HSE06 predicts that the aluminum-aluminum pair (Al_Hf–Al_Hf) in monoclinic hafnium dioxide (charge -1, spin 1/2, about C1 symmetry, nucleus: Hf with 7 O at 2.09 to 2.24 Å, 3.38 Å from the atom with the most spin) (remark: this charge is never the stable one; the isotropic part lacks core polarization) has a ¹⁷⁷Hf isotropic hyperfine parameter a_iso of -4.45 MHz and a dipolar ¹⁷⁷Hf hyperfine coupling constant T (A∥ = a_iso + 2T) of -0.18 MHz.